DFT results

With GFN1-xTB (tight binding), we obtain for trigonal Ga₅AlAs₆ (space group P3m1) a volume of 23.6 A^3/atom.
With DFT (PBEsol), we obtain for tetragonal Mn₆RuPtC₂ (space group P4/mmm) (remark: doubtful) a theoretical density of 9.929 g/cm^3, a mean nearest-neighbor separation of 2.039 Å, a cell parameter a of 3.751 Å, a unit-cell parameter c of 7.724 Å and an avg. NN distance at the C site (6 neighbors) of 1.899 Å.
Calculations on hexagonal BiSbTe₄ (space group P-6m2) with DFT (PBEsol) yield a cell parameter a of 4.074 Å, a unit-cell parameter c of 12.97 Å, a theoretical density of 7.496 g/cm^3 and a mean nearest-neighbor separation of 3.109 Å.
Calculations on tetragonal TiMn₄Al₈ (space group I4/mmm) (shear strain of +2.25% between the [110] and [001] directions) with SevenNet-0 (machine-learned potential) yield a strain energy E_s of 0.916 meV atom⁻¹ and a tangential stress of 0.894 GPa.